DFT results

Within HSE06 on r2SCAN geometries, an In atom (bonded to 6 O at 2.07 to 2.39 Å) in amorphous InGaZnO_x (In/Ga/Zn molar ratio 1/1/2) (pristine, quenched model 7) (remark: such values missed their lab check, which had only other elements; a learned potential made the glass) is found to have a quadrupole coupling C_Q of ¹¹⁵In of -295 MHz.
Within r2SCAN meta-GGA, an In atom (neighbours O at 2.07, 2.11, 2.12, 2.12 and 2.17 Å; nearest metal In at 3.17 Å; 1.98 Å from the defect) at an O vacancy (charge +2; the missing O was bonded to 4 In; nearest metals In at 2.0 Å, In at 2.5 Å, In at 2.9 Å, In at 3.0 Å and Zn at 3.2 Å) in amorphous In-Zn-O with In:Zn = 5:1 (remark: such values missed their lab check, which had only other elements; a learned potential made the glass; includes a lasting rearrangement of the glass) is found to have a quadrupole coupling C_Q of ¹¹⁵In of 202 MHz and a field-gradient asymmetry η of 0.45.
Within HSE06 on r2SCAN geometries, an In atom (bonded to 4 O; to 5 O without the defect; 3.63 Å from the defect) at an O vacancy (charge +2; the missing O was bonded to 2 In and 1 Zn; nearest metals Zn at 1.7 Å, In at 2.5 Å, In at 2.6 Å, In at 3.4 Å and In at 3.5 Å) in amorphous InGaZnO_x (In/Ga/Zn molar ratio 10/1/1) (remark: such values missed their lab check, which had only other elements; a learned potential made the glass) is found to have a quadrupole coupling C_Q of ¹¹⁵In of -307 MHz.
An In atom (bonded to 6 O; 3.71 Å from the defect) at interstitial H (charge -1; as H on metal; nearest metals In at 1.8 Å, In at 2.1 Å, In at 2.4 Å, Zn at 3.0 Å and Zn at 3.1 Å) in amorphous In-Zn oxide (In:Zn = 2:1) was studied in r2SCAN meta-GGA (remark: such values missed their lab check, which had only other elements; a learned potential made the glass; usually not the lowest form at this charge), where its quadrupole coupling C_Q of ¹¹⁵In equals 277 MHz and its field-gradient asymmetry η equals 0.60.